| formula | symmetry | method | result |
|---|---|---|---|
| NiMnP2O7 | C2 | r2SCAN+U | formation energy per atom -2.3 eV per atom |
| Ti5NbC3 | C2/m | DFT-r2SCAN | ρ 5.05 g/cm3; energy relative to the most stable decomposition products 49 meV atom⁻¹; cohesive energy 6.56 eV per atom; Fermi-level density of states 0.47 per eV per atom |
| Cd2MnTe3 | P3m1 | r2SCAN+rVV10 | ρ 5.50 g/cm3; energy relative to the most stable decomposition products 15 meV atom⁻¹; cohesive energy 2.79 eV per atom |
| dipotassium ditungstate | P21/c | r2SCANh | formation energy per atom -2.4 eV per atom |